DFT results

## isolated slab with 4 metal-atom layers built from bulk ferroelectric Pca21 ZrO2 in the (101) orientation, polar axis c, with 1 × (OH⁻ added on the positive face and H⁺ added on the negative face) per 37 Å² cell
HSE06 on r²SCAN+rVV10 geometries results
remark: not checked against measurements; the bare film is only metastable
H2O uptake energy of the bare film, normalised to the number of charge pairs placed on its faces (negative if favourable): -2.277 eV

## slab model of the tetragonal Hf0.5Zr0.5O2 (112) surface (P42/nmc, free-standing, 8 cation layers), indexed on a 3.6 × 3.6 × 5.2 Å cell, Hf and Zr in alternate planes, with 1 × (O replaced by 2 F) on each face per 37 Å² cell
one-shot HSE06 on r²SCAN+rVV10 orbitals and geometries results
remark: not checked against measurements; it may have no barrier to the lower form; rough, as the bare film leaves this phase; only metastable
E_sub per substitution of 2 F for one O on the pristine slab, using HF and producing H2O (negative when energetically favoured): -2.720 eV